Calculated properties

Crystal  Space group  Case  Method  Result
Al (10-11)  R-3m  17.5-Å-thick slab  r2SCAN+D4  density of states N(E) averaged over approximately E<sub>F</sub> ± 0.2 eV 0.245 states/eV per atom
V<sub>3</sub>Si<sub>4</sub>As<sub>2</sub> (001)  C222  19.3-Å-thick slab  DFT-LDA  density of states N(E) averaged over approximately E<sub>F</sub> ± 0.2 eV 0.514 states/eV per atom
LaHg<sub>2</sub>  P6/mmm  -  DFT (PBEsol)  density of states N(E) averaged over approximately E<sub>F</sub> ± 0.2 eV 0.685 states/eV per atom; Fermi-surface average of v<sub>F</sub> 5.563 10⁵ m/s
Ir<sub>2</sub>Cu (101)  I4/mcm  3.5-Å-thick slab  DFT (PBE)  density of states N(E) averaged over approximately E<sub>F</sub> ± 0.2 eV 1.037 states/eV per atom
ZrSeTe  P3m1  nanosheet, layer number N = 1  r2SCAN meta-GGA  density of states N(E) averaged over approximately E<sub>F</sub> ± 0.2 eV 0.190 states/eV per atom
RbC<sub>8</sub> (10-10)  P6/mmm  8.6-Å-thick slab  DFT-LDA  density of states N(E) averaged over approximately E<sub>F</sub> ± 0.2 eV 0.554 states/eV per atom
TaNb<sub>3</sub>O<sub>8</sub> (010)  Cmmm  10.5-Å-thick slab  DFT (PBE)  density of states N(E) averaged over approximately E<sub>F</sub> ± 0.2 eV 0.453 states/eV per atom
ZrAlN<sub>2</sub> (10-10)  P-3m1  5.2-Å-thick slab  BLYP  density of states N(E) averaged over approximately E<sub>F</sub> ± 0.2 eV 0.499 states/eV per atom